Computed values

DFT-r2SCAN predicts that HgF2 (Cmce) has a theoretical density of 8.94 g/cm³ and a cohesive energy E_c of 2.31 eV atom⁻¹. Measurements on HgF2 (Fm-3m) find a cohesive energy of 2.25 eV per atom (heats of formation).